tantalum cobalt silicide Ta2CoSi2 (C2/m) | r2SCAN | largest site-resolved magnetic moment: 0.61 Bohr magnetons | magnetisation μ0M: 0.00 T | Fermi-level spin polarization magnitude: 0.00 % | ferromagnetic stabilization energy relative to the lowest competing magnetic order: -20 meV per magnetic atom
VCo4Ga3 intermetallic (I4/mmm) | r2SCAN (remark: the magnetic order is undecided) | largest site-resolved magnetic moment: 1.05 Bohr magnetons | magnetisation μ0M: 0.00 T | Fermi-level spin polarization magnitude: 0.00 % | ferromagnetic stabilization energy relative to the lowest competing magnetic order: -3 meV per magnetic atom
MnFe2Sn3 intermetallic (Cmmm) | r2SCAN | largest site-resolved magnetic moment: 3.24 Bohr magnetons | magnetisation μ0M: 0.784 T | Fermi-level spin polarization magnitude: 14 % | ferromagnetic stabilization energy relative to the lowest competing magnetic order: 9 meV per magnetic atom
FeCo3Al2 intermetallic (P4/mmm) | r2SCAN | largest site-resolved magnetic moment: 3.03 Bohr magnetons | magnetisation μ0M: 0.89 T | Fermi-level spin polarization magnitude: 40 % | ferromagnetic stabilization energy relative to the lowest competing magnetic order: 21 meV per magnetic atom
potassium gadolinium thorium telluride KGdThTe6 (Amm2) | r2SCAN | largest site-resolved magnetic moment: 7.06 Bohr magnetons | magnetisation μ0M: 0.00 T | ferromagnetic stabilization energy relative to the lowest competing magnetic order: -1 meV per magnetic atom
scandium chromium carbide ScCrC2 (P63/mmc) | r²SCAN+rVV10 | largest site-resolved magnetic moment: 1.16 Bohr magnetons | magnetisation μ0M: 0.00 T | Fermi-level spin polarization magnitude: 0.00 % | ferromagnetic stabilization energy relative to the lowest competing magnetic order: -65 meV per magnetic atom
ScV2Ga4 intermetallic (I4/mmm) | r2SCAN | largest site-resolved magnetic moment: 1.57 Bohr magnetons | magnetisation μ0M: 0.00 T | Fermi-level spin polarization magnitude: 0.00 % | ferromagnetic stabilization energy relative to the lowest competing magnetic order: -115 meV per magnetic atom
lanthanum silicide La5Si3 (P63/mcm) | r2SCAN | largest site-resolved magnetic moment: 0.21 Bohr magnetons | magnetisation μ0M: 0.12 T | Fermi-level spin polarization magnitude: 34 % | ferromagnetic stabilization energy relative to the lowest competing magnetic order: 14 meV per magnetic atom
MnFe4Ga (P-1) | r2SCAN | largest site-resolved magnetic moment: 3.43 Bohr magnetons | magnetisation μ0M: 2.15 T | Fermi-level spin polarization magnitude: 42 % | ferromagnetic stabilization energy relative to the lowest competing magnetic order: 59 meV per magnetic atom
manganese iron germanide Mn2FeGe3 (Cmmm) | r2SCAN | largest site-resolved magnetic moment: 2.44 Bohr magnetons | magnetisation μ0M: 0.81 T | Fermi-level spin polarization magnitude: 6 % | ferromagnetic stabilization energy relative to the lowest competing magnetic order: 8 meV per magnetic atom